Calculated properties

Compound & Case & Theory & Zn effective coordination number & Average first-shell bond length of Zn [angstrom] & Mg effective coordination number & Average first-shell bond length of Mg [angstrom] & Zr effective coordination number & Average first-shell bond length of Zr [angstrom] \\
\hline
zirconium-doped, cation-deficient Zn0.67Mg0.33O, hexagonal BN-like polymorph with planarity enforced, 2.08% dopant and 2.08% compensating vacancies on cation sites & stress-free, one quasi-random Zn30Mg16ZrO48 cell & r2SCAN+rVV10 & 4.5 & 2.029 & 4.6 & 2.020 & 4.9 & 2.021 \\